| Formula | Symmetry | Case | Method | Remark | Result |
|---|---|---|---|---|---|
| CsCl-type SiCo | - | - | LDA | - | N(E) within ~0.2 eV of E_F 0.970 states/eV per atom; spin polarisation in the vicinity of the Fermi level -37.59 %; maximum local spin moment 0.301 μ_B |
| Ba2HfZrO6 | P4/mmm | -1.6% biaxial strain in the (110) plane | SCAN | - | computed direct band gap 3.967 eV |
| ZnBi₂Te₄ | - | 2D sheet | PBE | - | ionization potential 5.09 eV |
| TiWAl | Fmm2 | -2.4% uniaxial strain along [010], other dimensions held | PET-MAD-S 1.6 (machine-learned potential) | - | strain energy E_s 8.740 meV per atom; uniaxial stress (tension positive) -7.427 GPa |
| In6PAs5 | Cm | -4.5% biaxial strain in the (100) plane, other dimensions held | r2SCAN | - | mean NN distance 2.539 Å; shortest As nearest-neighbour distance 2.555 Å; maximum first-shell As–neighbour separation r_max 2.570 Å |
| monoclinic YSc₂GaN₄ | C2/m | - | PBE | doubtful: it includes the strain energy of another functional's geometry | formation enthalpy -1.30 eV atom⁻¹ |
| monoclinic CoNiSi₂ | P2₁ | uniaxially strained by -1% along [100] | PBEsol | - | mean atomic volume 10.7 Å³ per atom |
| ScHfFe4 | F-43m | - | PBEsol | - | net magnetic moment μ 0.97 μ_B/atom |